Simulation summary

CrC<sub>3</sub>O<sub>6</sub> (P-1) / r2SCAN+U+rVV10 / mean atomic volume 10.5 Å3/atom
Ga<sub>3</sub>Sr<sub>2</sub>Si<sub>4</sub> (P-3m1) / DFT (r2SCAN) / calculated band-gap energy 0.00 eV
MnRhO4 (I41md) / DFT (r2SCAN) / mean atomic volume 9.8 Å3/atom
α-NaMnO2 (C2/m), double counting: following, bands: pbesol, kelvin: 600 / PBEsol+DMFT at 600 K, paramagnetic / paramagnetic DFT+DMFT gap 2.5 eV / largest dynamically screened local magnetic moment along a single axis in the paramagnetic phase (DMFT) 3.90 μB / largest equal-time local moment ⟨m_z²⟩^(1/2) from dynamical mean-field theory (DMFT) 3.98 μB
Ba<sub>3</sub>B<sub>2</sub>O<sub>6</sub> (R-3c) / DFT (r2SCAN) / mean atomic volume 16.1 Å3/atom
Cu<sub>3</sub>Cr<sub>3</sub>Nb<sub>4</sub> (P4/nmm) / DFT (r2SCAN) / magnetic moment 0.00 μB/atom
α-MoO3 (Pnma) / r2SCAN+rVV10 / shear elastic modulus 49 GPa / E-modulus 116 GPa
CuHfAsSe (P3m1) / DFT (r2SCAN) / magnetic moment 0.00 μB/atom
Nb<sub>3</sub>S<sub>4</sub> (Pmma) / DFT (r2SCAN) / bulk modulus B 113 GPa
TiRuTeO7 (C2221) / r2SCAN+rVV10 / ΔH<sub>f</sub> -1.77 eV atom⁻¹
Zr<sub>2</sub>SiO<sub>6</sub> (P-1) / DFT (r2SCAN) / theoretical density 5.01 g/cm3 / ΔE vs. competing phases 40 meV atom⁻¹ / cohesive energy per atom 7.17 eV atom⁻¹
Fr<sub>2</sub>InCmCl<sub>6</sub> (Fm-3m), compare: mixture / RPBE / GGA-RPBE atomic volume 42.51 Å3/atom / ΔE<sub>f</sub> (RPBE) -1.865 eV atom⁻¹ / largest atomic magnetic moment calculated with the RPBE functional 6.63 μB
In<sub>3</sub>CuSi<sub>2</sub> (C2/m) / DFT (r2SCAN) / mean atomic volume 21.9 Å3/atom
SrP2O6 (P21) / hybrid DFT (HSE06) / calculated direct band gap 7.78 eV
IrMn<sub>22</sub>B<sub>6</sub> (Fm-3m) / DFT (r2SCAN) / theoretical density 7.40 g/cm3 / ΔE vs. competing phases 56 meV atom⁻¹ / cohesive energy per atom 4.16 eV atom⁻¹ / total DOS at the Fermi energy 0.49 per eV per atom
MoMg<sub>3</sub>O<sub>6</sub> (P-1), no spin / r2SCAN+U / mean atomic volume 10.5 Å3/atom